Calculated properties

At the DFT-PBEsol level, SrPtCuGa2 (space group P4/nmm) (remark: doubtful) shows a density of states within about 0.2 eV of the Fermi level of 0.504 states/eV per atom.